With r2SCAN meta-GGA, we obtain for Sr$_5$BiAs$_2$ (space group I4/mcm) a lattice parameter a of 8.603 Å and a lattice parameter c of 14.88 Å.

With r2SCAN meta-GGA, we obtain for ordered Cs$_{0.75}$K$_{0.25}$Cl (space group Cmmm) a lattice parameter a of 9.707 Å, a length of lattice vector b of 13.68 Å and a lattice parameter c of 4.828 Å.

With r2SCAN meta-GGA, we obtain for Ag$_9$Al$_2$Sn (space group P4/mmm) a lattice parameter a of 4.157 Å and a lattice parameter c of 12.07 Å.

Calculations on Bi substituting for Pb in K$_2$Pb$_2$O$_3$ (space group I2$_1$3) (1 in 8) with r2SCAN meta-GGA yield a lattice parameter a of 8.434 Å, an average distance from the dopant site to its 3 nearest neighbors of 2.129 Å and a relative change in volume per atom of -0.576 %.